Simulation summary

Crystal, System, Functional, Remark, Result
H_O in a-InGaZnO4 (cooling rate 270 K/ps), mean over 4 sites in a 2 In + 1 Ga environment, DFT-HSE06, a learned potential made the glass; not checked against measurements, "energy change per H on filling the vacancy from H2 gas (negative if energy is released), charge state +2 when empty and +1 when filled, E_F = E_C -0.84 eV"
H at an O vacancy site in amorphous In Zn oxide with In and Zn in the atomic ratio 5:1, mean value over the sites, HISS, a learned potential made the glass; not checked against measurements, "energy change per H on filling the vacancy from H2 gas (negative if energy is released), charge state +2 when empty and +1 when filled, E_F = E_C -0.45 eV; energy change per H on filling the vacancy from H2 gas (negative if energy is released), charge state 0 when empty and +1 when filled, E_F = E_C -0.78 eV"